Simulation summary

thermal ALD of W on W(110) from W(CH3)6, then CH3CH2I, then H2, doses: 10 Pa for 2 s then 100 Pa for 10 s then 100 Pa for 10 s, with 5 s purges by a mean-field microkinetic model on r²SCAN+rVV10//rev-vdW-DF2 (worse than guessing on published processes) (remark: this model missed its lab check; the model has no sink for the precursor's carbon, so any that stays limits growth; saturation is unsure, as dense layers rebuild the surface; no growth of W, with solid C favoured; that may be false, as this functional puts deposition too far uphill) => net growth per cycle (GPC) of W at 100 °C 0.00 atoms/nm²